| Crystal | Symmetry | Theory | Electron effective mass m* [m0] |
|---|---|---|---|
| KLi2IrH6 | P-3m1 | SG4 | 0.56 |